Calculated properties

- tetragonal AlIn$_{4}$P$_{3}$Sb$_{2}$ (space group #119): AM05 (remark: doubtful: it includes the strain energy of another functional's geometry) heat of formation -0.14 eV/atom
- monoclinic Ge$_{5}$Nb$_{2}$SiW (space group #5): r²SCAN heat of formation -0.19 eV/atom
- tetragonal Al$_{3}$Co$_{2}$Pd (space group #123): r²SCAN heat of formation -0.64 eV/atom
- trigonal Ge$_{9}$Pd$_{25}$ (space group #147): HSE (remark: doubtful: it includes the strain energy of another functional's geometry) heat of formation -0.62 eV/atom
- orthorhombic Bi$_{3}$Sr$_{2}$ (space group #71): PET-MAD-S 1.6 (machine-learned potential) heat of formation -0.86 eV/atom
- orthorhombic KLa$_{2}$MnO$_{5}$ (space group #71): HSE heat of formation -2.70 eV/atom
- trigonal Ga$_{2}$Hg$_{3}$I$_{3}$InTe$_{3}$ (space group #157): LDA heat of formation -0.54 eV/atom
- monoclinic AgBa$_{2}$In$_{2}$ (space group #12): PET-OMAD-S (machine-learned potential) heat of formation -0.37 eV/atom
- rhombohedral Bi$_{2}$CaSn$_{2}$ (space group #166): TM (remark: doubtful: it includes the strain energy of another functional's geometry) heat of formation -0.29 eV/atom
- orthorhombic AgCu$_{3}$Rh$_{3}$ (space group #63): r²SCAN heat of formation 0.11 eV/atom
- SbPTe3 (space group C2/m): r2SCAN+D3(BJ) heat of formation 0.05 eV/atom
- hexagonal C$_{2}$N$_{2}$Nb$_{3}$Ta (space group #187): r2SCAN+SOC (remark: doubtful: it includes the strain energy of another functional's geometry) heat of formation -0.97 eV/atom
- monoclinic Mo$_{3}$S$_{2}$Se$_{4}$ (space group #8), 2D sheet, 1 ML: r2SCAN+D3(BJ) heat of formation -0.77 eV/atom
- hexagonal BGa$_{5}$N$_{6}$ (space group #189): RPA@r2SCAN heat of formation -0.28 eV/atom
- monoclinic LiNaPb$_{2}$S$_{3}$ (space group #8): WC heat of formation -0.79 eV/atom
- monoclinic MoSe$_{8}$TiZr$_{2}$ (space group #12): rVV10 heat of formation -0.97 eV/atom
- hexagonal AlBIr$_{3}$Y (space group #194): rSCAN (remark: doubtful: it includes the strain energy of another functional's geometry) heat of formation -0.66 eV/atom
- orthorhombic Au$_{3}$Bi$_{2}$In (space group #63): HSE (remark: doubtful: it includes the strain energy of another functional's geometry) heat of formation -0.10 eV/atom
- Al3GaGe4Se4 (space group Pm): rVV10 heat of formation -0.46 eV/atom
- YScO4 (space group Cm): WC (remark: doubtful: it includes the strain energy of another functional's geometry) heat of formation -3.00 eV/atom
- tetragonal Ga$_{10}$PdSr$_{2}$ (space group #139): SG4 (remark: doubtful: it includes the strain energy of another functional's geometry) heat of formation -0.47 eV/atom
- cubic BaZn (space group #221): r²SCAN heat of formation -0.17 eV/atom
- Y3NbO7 (space group C2221): r²SCAN heat of formation -3.71 eV/atom
- Ba4Cu4TeSSe4 (space group P-1): LAK (remark: doubtful: it includes the strain energy of another functional's geometry) heat of formation -1.25 eV/atom